Calculations on 211 MAX phase vanadium aluminum carbide (+1% uniaxial strain along [0001]) with revTPSS yield a mean density of states in a window of roughly ±0.2 eV centred on EF of 0.555 states/eV per atom.
Calculations on CaF2-type cobalt disilicide (-2% biaxial strain in the (001) plane) with DFT-PBEsol yield a mean density of states in a window of roughly ±0.2 eV centred on EF of 0.342 states/eV per atom, a mean Fermi speed of 7.413 10⁵ m/s, a strain energy per atom of 7.284 meV per atom and an average in-plane stress (tensile positive) of -4.629 GPa.
With DFT-r2SCAN, we obtain for MoZrN₂ (P-3m1) (+2% uniaxial strain along [1-100]) a mean density of states in a window of roughly ±0.2 eV centred on EF of 0.331 states/eV per atom and a mean Fermi speed of 3.421 10⁵ m/s.
Calculations on diamond-cubic Ge (Fd-3m) with DFT-PBE (remark: doubtful) yield a mean density of states in a window of roughly ±0.2 eV centred on EF of 0.014 states/eV per atom.
With PW91, we obtain for Ba₂AsSbS₆ (Fm-3m) (on the lattice of Ba2ScSbS6) a mean density of states in a window of roughly ±0.2 eV centred on EF of 0.453 states/eV per atom.
With r2SCAN+rVV10, we obtain for TiSi₂C₃ (P3m1) a mean density of states in a window of roughly ±0.2 eV centred on EF of 0.351 states/eV per atom.
With DFT-PBE, we obtain for VWO₄ (Cmmm) (+1% uniaxial strain along [010], other dimensions held) a mean density of states in a window of roughly ±0.2 eV centred on EF of 0.433 states/eV per atom, a spin polarization near EF of 62.08 %, a maximum atom-resolved spin moment of 1.697 Bohr magnetons, a strain energy per atom of 1.211 meV per atom and an applied uniaxial stress (σ > 0 for tension) of 4.127 GPa.
With DFT-PBE, we obtain for Sn₂Rb₂H₅Br (P4/mmm) (at 4 GPa) (remark: doubtful) a mean density of states in a window of roughly ±0.2 eV centred on EF of 0.075 states/eV per atom.
With DFT (LDA), we obtain for 1T-TiSe2 (P-3m1) (at 4.5 GPa) a mean density of states in a window of roughly ±0.2 eV centred on EF of 0.322 states/eV per atom and a mean Fermi speed of 4.943 10⁵ m/s.
Calculations on GeInSbSe₄ (I-4m2) (on the lattice of GeBiSbSe4) with DFT-PBE (remark: doubtful) yield a mean density of states in a window of roughly ±0.2 eV centred on EF of 0.256 states/eV per atom.
Calculations on PtCoHf₂Si₄ (Pm) (+1.5% biaxial strain in the (001) plane) with DFT-PBE yield a mean density of states in a window of roughly ±0.2 eV centred on EF of 0.407 states/eV per atom.
With LAK, we obtain for Pt₃NaB (P6/mmm) a mean density of states in a window of roughly ±0.2 eV centred on EF of 0.284 states/eV per atom.